First-principles data

- tetragonal Al$_5$Mn$_2$Ta in I4/mmm, no. 139: r2SCAN average interband ε₂ between 800 and 2500 nm 34
- orthorhombic CoTbSi$_2$ in Cmcm, no. 63: r2SCAN average interband ε₂ between 800 and 2500 nm 24